compound	space group	functional	Drude plasma energy ħΩ_p [eV]	square root of the mean-square Fermi velocity [×10⁵ m/s]	ρ·λ [×10⁻¹⁶ Ω m²]	plasma frequency along the direction where it is lowest [eV]	largest principal value of ωp [eV]	resistivity–mean free path product along the best axis [×10⁻¹⁶ Ω m²]
Ba6BiSe2Br3	C2/m	r2SCAN+rVV10	2.95	5.90	34.3	2.85	3.03	33.2